Computed values

When an O vacancy with 2 N in place of 2 O beside it near the interface of amorphous Al2O3 on β-Ga2O3(-201) (1.1 Å into β-Ga2O3 from interface 1) is calculated with HSE06 (remark: one site in one model; the defect moves or rebonds away from this site; includes a wider rearrangement of the stack; this method missed its lab check), the (+1/0) charge transition level above the VBM of β-Ga2O3 is 2.52 eV.

When a missing O atom near the interface of noncrystalline SiO2 with the β-Ga2O3(010) surface (0.8 Å into the β-Ga2O3 from interface 1, at a site bonded to 2 Ga + 1 Si) is calculated with HSE06 (remark: one site in one model; a metastable level; includes a wider rearrangement of the stack; this method missed its lab check), the (+2/+1) charge transition level above the VBM of β-Ga2O3 is 3.16 eV, the transition level below conduction band of β-Ga2O3 (+2/+1) is 1.04 eV, the trap energy ET − EV for the +2/+1 transition, with respect to the a-SiO2 valence band is 3.69 eV and the separation between the amorphous SiO2 conduction-band edge and the +2/+1 trap level, EC − Et is 3.79 eV.